Simulation summary

We ran hybrid DFT (HSE06) on Cs2BaGe2Te4 in No. 12 and found that its E_f is -0.89 eV per atom.
When Nb4InSnC2 in No. 187 is calculated with WC (remark: doubtful: it includes the strain energy of another functional's geometry), the E_f is -0.52 eV per atom.